At the DFT (PBE) level, manganese iron germanide (MnFe6Ge6) (P6/mmm) shows a density of 7.88 g/cm³, an energy above competing phases of 28 meV/atom, a cohesive energy of 4.39 eV/atom and a states at Fermi level of 0.70 per eV per atom.
According to r2SCAN meta-GGA, TaSeS (R3m) (remark: the magnetic order is undecided) has a largest atomic moment of 0.33 μB, a magnetisation of 0.13 T, a size of the spin polarisation at Fermi level of 51 % and a lead of parallel spins over the best other order of 1 meV per magnetic atom.
According to HSE06+D3, Na4BiO4Cl (C2/m) has an energy of formation of -1.54 eV per atom.
According to HSE06 hybrid DFT, CsSeO3 (P2_1/m) has a calculated band gap of 5.13 eV.
At the r2SCAN+rVV10 level, silver iron chloride (AgFeCl3) (Cc) shows an energy of formation of -0.93 eV per atom.
At the r2SCAN+rVV10 level, Sr3C6Se2I2 (P-3m1) shows a density of 4.17 g/cm³, a cohesive energy of 5.79 eV/atom and a states at Fermi level of 0.001 per eV per atom.
At the DFT (PBE) level, silver oxide (Ag3O) (P-31m) shows a shear modulus of 27 GPa and a Young's modulus of 75 GPa.
At the r2SCAN meta-GGA level, lithium oxide (Li2O) (P-62m) shows an energy of formation of -1.87 eV per atom. Experimentally, Li2O (Fm-3m) has a formation enthalpy of -599 kJ/mol (298 K).